Task: estimate the DD-RSH-CAM result for tribromofluoromethane [Pnma] (at 4.5 GPa).
Answer: theoretical band gap 5.88 eV

Task: estimate the HSE06 hybrid DFT result for BaMnCO3F2 [P63/m] (no spin).
Answer: theoretical band gap 0.00 eV

Q: What does r2SCAN+rVV10 give for InNi2Pd [I-4m2]?
A: The theoretical band gap is 0.00 eV.

Q: What does HSE12s give for Be2Ge2P3Sb [C2] (on the lattice of Be2Ge2P3As)?
A: The theoretical band gap is 0.90 eV.

Task: estimate the HSE06 hybrid DFT result for PbTl2HgBr4 [C2/m] (-1.5% biaxial strain parallel to (100), zero out-of-plane strain).
Answer: theoretical band gap 2.23 eV

Task: estimate the HSE06 hybrid DFT result for VTe2 [P63mc] (at 2 GPa).
Answer: theoretical band gap 0.00 eV

Task: estimate the BEEF-vdW result for PbAgTeF [P4/nmm].
Answer: theoretical band gap 1.07 eV

Q: What does SOGGA11-X give for stannite CdCu2SiTe4 [I-42m] (-4.5% biaxial strain parallel to (100), zero out-of-plane strain)?
A: The theoretical band gap is 3.10 eV.

Task: estimate the HISS+SOC result for BaCaTaNbO6 [F-43m] (+3% uniaxial strain along [001]).
Answer: theoretical band gap 0.00 eV

Task: estimate the HSE06 hybrid DFT result for MnWCaP2 [I-4m2].
Answer: theoretical band gap 0.00 eV

Q: What does evGW@r2SCAN give for MnCa2Br6 [R-3]?
A: The theoretical band gap is 6.81 eV.

Q: What does evGW0@r2SCAN give for Li2SrO2 [I41/amd]?
A: The theoretical band gap is 5.13 eV.

Q: What does HSE06 hybrid DFT give for Pb3HgS3Se [R3m]?
A: The theoretical band gap is 1.03 eV.

Q: What does HSE06 hybrid DFT give for B6As5Sb [Cm] (-1% (001) biaxial strain)?
A: The theoretical band gap is 1.40 eV.

Task: estimate the GAM result for PtCoMnHf [Pmmm] (lattice parameters set to VMnCoPt values).
Answer: theoretical band gap 0.00 eV

Task: estimate the GW (G0W0 from r2SCAN) result for GaInSSe [R3m] (-0.8% (0001) biaxial strain).
Answer: theoretical band gap 1.98 eV